First-principles data

compound; symmetry; case; theory; remark; result
N adatom on N-precovered (10.7 per nm²), Al-terminated Al3Ti(110); -; 1.4 nm² cell; rev-vdW-DF2; "this method missed its lab check on clean surfaces; the surface itself rearranges"; "formation energy relative to NH3(g) and H2(g) -1.46 eV; weakening of adsorption relative to the clean surface (positive if weaker) -0.95 eV"
glassy TiSi2O6; -; one NO molecule; transition-state theory on r2SCAN on r2SCAN+rVV10 geometries; "not checked against measurements; a learned potential made the glass; the search can miss sites where the gas takes an electron or reacts; uncertain by an order of magnitude or more; a real film may be far more permeable; in some cells the top is approximate, as no saddle converged"; "log10 of the permeation coefficient in mol/(m·s·Pa) (low-pressure limit, 200 °C, median of 5 cells) -26.5; log10 of the permeation coefficient in mol/(m·s·Pa) (low-pressure limit, 400 °C, median of 5 cells) -23.3; log10 of the permeation coefficient in mol/(m·s·Pa) (low-pressure limit, 900 °C, median of 5 cells) -19.7"
zirconium silicate; I41/amd; interstitial H next to a missing O atom (H_i–v_O), charge -2, spin 1/2, about C1 symmetry, nucleus: O with 1 Si at 1.62 Å and 2 Zr at 2.10 to 2.29 Å, 2.29 Å from the atom with the most spin; r2SCAN on HSE06 geometries; -; "¹⁷O quadrupole coupling constant -3.00 MHz; spin-up minus spin-down electron count in the atom's Voronoi cell 0.034 electrons"
slab of GaN with SiO2-covered polar faces; -; "Si atom (bonded to 1 H at 1.48 Å and 3 O at 1.62 to 1.63 Å; 2.6 Å from the defect's centre; 2.3 Å into the amorphous SiO2 from the interface at the Ga face (0001) of GaN) at an O vacancy (charge +2; 2.5 Å into the amorphous SiO2 from the interface at the Ga face (0001) of GaN) in a stack"; r2SCAN ΔSCF on HSE06 geometries; "atoms' shifts narrowly missed their lab check; one small model of the interface; a bond of the stack has broken; this charge may be bound only by the small cell; the frozen core made Si's shifts 12% too large in test molecules"; EB − ⟨EB⟩ for Si 2p (average taken inside the amorphous SiO2 without the defect) -0.29 eV
Mg-doped Si (Fd-3m, 3.12 at.% substitutional Mg, 1.5×10²¹ cm⁻³); -; periodic array of neutral dopants, at the undoped r2SCAN lattice, no spin-orbit coupling; DFT (r2SCAN); "not checked against measurements; its carriers are neither clearly free nor bound; the valence band edge is ill-defined"; "calculated VBM-referenced mean energy of the in-gap impurity band (IB) 0.17 eV; calculated lower edge of the in-gap impurity band relative to the VBM -0.09 eV; calculated E_max(in-gap impurity band) − Ev 0.51 eV; filling factor of the impurity band within the energy gap 39 %; percentage magnesium character of the dopant-induced band in the gap 5 %; combined contribution of the sites adjacent to the Mg dopant to the in-gap defect band 36 %"
rhenium; P63/mmc; interstitial N (N_i), under 1 bar each of NH3 and H2, if no compound forms; DFT (r2SCAN); this method missed its lab check on heats of solution; "log₁₀ solubility of N (N/host atomic ratio) at 100 °C -10.6; log₁₀ solubility of N (N/host atomic ratio) at 400 °C -5.4; log₁₀ solubility of N (N/host atomic ratio) at 800 °C -2.8"
H interstitial in 4:1:1 (In:Ga:Sn) amorphous In-Ga-Sn oxide; -; mean over samples; DD-PBE0; "a learned potential made the glass; the activation energy is too high, to judge by measurements on In-Ga-Zn oxides"; activation energy for long-range migration out of the deepest trap site, charge +1 1.43 eV
amorphous ternary oxide containing indium and zinc in a mole ratio of 1 to 3; -; "O atom (neighbours Zn at 1.94 Å (which has 4 O), Zn at 1.99 Å (4 O), Zn at 2.06 Å (4 O), Zn at 2.07 Å (4 O); 3.94 Å from the defect) at an O vacancy (charge 0; the missing O was bonded to 4 Zn; nearest metals Zn at 1.2 Å, Zn at 1.5 Å, Zn at 2.6 Å, Zn at 3.0 Å and Zn at 3.0 Å)"; HSE06 on r2SCAN geometries; "such values missed their lab check; a learned potential made the glass; it may ionize in a larger cell; includes a lasting rearrangement of the glass"; "¹⁷O quadrupolar coupling constant C_Q 2.98 MHz; asymmetry parameter η of the electric field gradient tensor 0.68"
bare monoclinic HfO2(-111); -; "C atom (bonded to 3 H and C; one of 2 alike) of intact adsorbed acetone, coverage 0.76 per nm²"; PBEsol ΔSCF on r2SCAN+rVV10 geometries; "not checked against measurements; a bond of the surface opens"; ΔEB(C 1s) versus C bonded to 3 H and C in acetone vapour -1.58 eV
reaction Ru(Me-amd)2(CO)2* → Ru(Me-amd)(CO)2* + Me-amd* on Ru(0001) precovered with 5.0 CH3 per nm²; -; 1.59 nm² cell, Me-amd: N,N'-dimethylacetamidinate; RPBE//rev-vdW-DF2; "DFT didn't follow the whole path; the reactant is unbound in this method, so this means little"; intrinsic activation energy of the surface step, from the adsorbed reactant 0.48 eV
W(NtBu)2(NMe2)2 adsorbed on Si(100)-(2×1), with one F on each dimer atom; -; coverage 0.42 per nm², intact; rev-vdW-DF2//r2SCAN+rVV10; "not checked against measurements; at best metastable, as a reacted form is lower in r2SCAN+rVV10"; energy of adsorption, negative when adsorption is favorable -0.85 eV
amorphous ternary oxide containing indium and gallium in a mole ratio of 3 to 1; -; In atom (bonded to 6 O at 2.12 to 2.38 Å), defect-free, quenched sample 5; r2SCAN with semicore states; "such values missed their lab check, which had only other elements; a learned potential made the glass"; ¹¹⁵In C_Q -187 MHz
second transition state in the aqueous cleavage of the Ge-O bond of GeF3-OSi(OH)3 (a cluster model of a silicate of Ge) by OH⁻; -; "3 further explicit waters, etchant at 1 mol/L, associative path; at this point: 2 H transfers"; ωB97M-V/SMD//B3LYP-D4; -; "Wiberg index of the scissile Ge–O bond to the leaving group 0.74; intrinsic atomic orbital (IAO) charge on the Ge center 1.88 e; IAO charge on the leaving O -0.99 e"
(110) face of In0.5Ga0.5As with no preadsorbed species; -; "etch step *GaBr + HBr(g) → *GaBr-Br + H (on 1 As), where Br is shared with Ga (HBr splitting its H-Br bond; once the site has reacted with 1 HBr), 1.46 nm² cell"; rev-vdW-DF2//r2SCAN+rVV10; "not checked against measurements; a barrierless path may exist; a higher saddle may lie on the way; the alloy is an ordered stand-in; the molecule first splits at other atoms; the saddle covers only a later part of the step"; "activation energy relative to the start of the reaction path 0.78 eV; saddle-point energy relative to the separated-reactant asymptote -0.50 eV"
combined attack of H3PO4(aq) and H3O⁺(aq) that cleaves the Si–N bond in silicon nitride modeled as the cluster Si(NHSiH3)2(NH2)-NHSiH3; -; 3 further explicit waters, etchant at 1 mol/L, its parts already together, associative path; r2SCAN-D4/SMD//B3LYP-D4; "this method missed its lab check; the change with temperature is unreliable; ωB97M-V's Si-N barriers are far below those from measured etch rates"; "log10 of the Eyring rate constant per bond (s⁻¹) at 80 °C and 1 M preassociated etchant 6.5; log10 of the Eyring rate constant per bond (s⁻¹) at 160 °C and 1 M preassociated etchant 7.2"
parallel bilayer of boron phosphide midway between Ab Bc and Ab Ca stacking; -; sites lettered from the bottom, anions in capitals; DFT (LDA); not checked against measurements; "energy relative to Ab Bc stacking 12.32 meV per unit cell; interlayer distance between facing atomic planes 3.643 angstrom"
gas-phase protolysis Ir(CH2CHCHCH2)Cp + HI → Ir(CH2CHCHCH2)I + CpH; -; -; r2SCAN-D4//ωB97X-D3(BJ); the same calculation in ωB97M-V missed its lab check on transition metals' reaction enthalpies; ΔH_rxn at 298 K 73.2 kJ mol⁻¹
amorphous InGaZnO4 with 6.9 OH per nm²; -; "C atom (in C3H10NOSn; bonded to 3 H and Sn) of the adsorbed product of the step O-SnMe(NMe2)2* + H2O → O-SnMe(NMe2)(OH)* + HNMe2 (earlier: SnMe(NMe2)3 binds at O-H and loses NMe2 as HNMe2), coverage 0.86 per nm²"; HSE06 ΔSCF on r2SCAN+rVV10 geometries; "its lab check passed, but had no case like this; one small patch, and a learned potential made the glass; the surface is metastable, as it has a lower form; the product may have lower forms"; C 1s BE (vs. E_vac of the adsorbate-free surface, one-point calibration to experiment) 289.82 eV
amorphous In-Ga-Zn oxide (In:Ga:Zn = 1:3:2); -; "Ga atom (bonded to 4 O; 3.47 Å from the defect) at interstitial H (charge +1; as a hydroxyl; nearest metals Ga at 2.5 Å, Ga at 2.5 Å, Ga at 3.3 Å, Zn at 3.4 Å and Ga at 3.5 Å)"; HSE06 on r2SCAN geometries; "such values missed their lab check; a learned potential made the glass"; ⁷¹Ga C_Q 24.1 MHz
4H-silicon carbide; -; missing C atom next to C-site F (VC–FC), on the quasi-cubic site of C and the quasi-cubic site of C, net spin 0 μB at charge +1 and 1 μB at charge 0, in a metastable form at charge +1; HISS; such values missed their lab check; "energy released on relaxing charge state +1 from the equilibrium geometry of charge state 0 to its own 0.78 eV; energy released on relaxing charge state 0 from the equilibrium geometry of charge state +1 to its own 0.67 eV"
excess Sb atom in non-crystalline AlN; -; charge 0, mean over cells' lowest sites; DFT (r2SCAN); "not checked against measurements; a learned potential made the glass; charge or spin leaves the guest in some cells; the glass settled further in some cells"; "insertion energy relative to bulk Sb 3.27 eV; solution energy relative to an isolated Sb atom 0.72 eV"
amorphous ternary oxide containing gallium and zinc in a mole ratio of 2 to 1; -; "O atom (of a hydroxyl; neighbours Ga at 1.89 Å (which has 4 O), Ga at 2.14 Å (5 O); H at 0.979 Å; 0.98 Å from the defect) at interstitial H (charge +1; as a hydroxyl; nearest metals Ga at 2.3 Å, Ga at 2.6 Å, Ga at 2.7 Å, Ga at 3.1 Å and Ga at 3.3 Å), 1 eV broadening, energy scale calibrated to ZnO's measured peak"; r2SCAN with a full core hole; "such values missed their lab check; a learned potential made the glass; includes a lasting rearrangement of the glass"; "O K-edge absorption onset at a cross section of 0.25 Mb 533.68 eV; spectral centroid Ec of the oxygen K-edge absorption in the range 528 to 548 eV 539.33 eV; O K-edge NEXAFS peak energy (sole peak) 536.1 eV"
Pt_4 cluster supported on a MoTe2 monolayer; -; lowest form found, unreacted with the surface; r2SCAN+rVV10; this method missed its lab check; "energy per atom to break the cluster up completely into isolated adatoms on the surface 0.56 eV; dissociation energy for loss of one atom as an isolated adatom 1.47 eV; E_form per atom (vs. bulk metal) 1.94 eV; average binding energy per atom of the supported cluster, free-atom reference (positive = bound) 4.17 eV; energy to split into supported clusters of 2 and 2 atoms 2.30 eV"
bare (111)-oriented iridium surface; -; ordered monolayer of the sulfonic acid C4H10O3S (R-SO3H → RSO3* + ½ H2, R = butyl); optB88-vdW on rev-vdW-DF2 geometries; "not checked against measurements; a thicker slab probably binds a little more strongly; a small difference, which magnifies errors"; "energy change per molecule added on taking the packing density from 3.93 to 4.49 per nm² (negative if energy is released) -1.4 eV; energy change per molecule added on taking the packing density from 4.49 to 5.24 per nm² (negative if energy is released) -0.4 eV"
Ta(CH3)3Cl2 adsorbed on Si-terminated TaSi2(10-12) precovered with 17.7 Ta per nm²; -; 1.53 nm² cell; r2SCAN+rVV10//rev-vdW-DF2; "the same calculation in rev-vdW-DF2 missed its lab check on clean surfaces; the surface itself rearranges; it may split as it lands; the layer has a lower arrangement that the search missed"; "Ead (negative = bound) -5.79 eV; weakening of adsorption relative to the clean surface (positive if weaker) -4.53 eV"
otherwise H-covered GaN(0001); -; "reaction Zn(C2H5)2(g) + NH2* → NH(ZnC2H5)* + C2H6(g) (exchange with a surface group; the two bonds swap partners) at a surface Ga atom, H on three top atoms in four, a neighbouring Ga bears H, 1.05 nm² cell"; HSE06-D3(BJ)//r2SCAN+rVV10; "not checked against measurements; a barrierless path may exist; a higher saddle may lie on the way; the saddle covers only a later part of the step; the saddle covers only part of the step; the surface rearranged as it relaxed"; reverse activation energy from the adsorbed products 0.41 eV
bare tetragonal SrTiO3(001), SrO-ended; -; ordered monolayer of the amine C18H39N (R-NH2 → RNH2*, R = octadecyl), 4.95 molecules per nm², 3 per cell; rev-vdW-DF2; -; "number of tail bonds in the gauche conformation 0 per cell; mean number of surface anchoring bonds 1 per molecule; average distance from the adsorbate's N to the surface Sr atoms it is bonded to 2.74 angstrom"
transition structure for the gas-phase insertion reaction between SiH2Cl2 and GeH2 to give GeH2ClSiH2Cl; -; singlet path; ωB97X-D3(BJ); -; "absolute value of the imaginary frequency 164 cm⁻¹; total Hirshfeld charge of the reactant 1 fragment -0.03 e"
the reaction Ni(Me-amd)2(g) + 3 chd(g) → Ni(s) + 3 C6H6(g) + 2 C2H4(g) + 4 HCN(g) + 6 H2(g); -; Me-amd: N,N'-dimethylacetamidinate, chd: 1,3-cyclohexadiene; ωB97M-V with measured sublimation enthalpies; this method missed its lab check; reaction enthalpy at 298 K 4.59 eV
Si–O bond-breaking reaction in aqueous H2PO4⁻ etching of strained SiO2, modeled at Si(OH)2-O in the ring cluster Si(OH)2O(SiH2O)2; -; 3 further explicit waters, etchant at 1 mol/L, associative path; B3LYP-D4/C-PCM; this method missed its lab check; free energy rise between the two structures that determine the ωB97M-V barrier (25 °C) 53.0 kJ mol⁻¹
non-crystalline SiO2 on rutile SnO2(101); -; "Si atom (bonded to 5 O at 1.61 to 1.96 Å; 1.3 Å into the amorphous SiO2 from the interface) in a stack"; PBEsol ΔSCF on HSE06 geometries; "atoms' shifts narrowly missed their lab check; one small model of the interface; the frozen core made Si's shifts 12% too large in test molecules"; "silicon 2p binding energy minus its average over the interior of the amorphous SiO2 layer 0.07 eV; ΔEB(Si 2p, initial state) relative to the amorphous SiO2 interior mean 0.58 eV; final-state contribution to the Si 2p core-level shift relative to the mean line inside the amorphous SiO2 -0.51 eV"
rhombohedral Sb2Te3; R-3m; interstitial As; hybrid DFT (HSE06); -; nearest-neighbor As-Te distance (charge state +3) 2.85 angstrom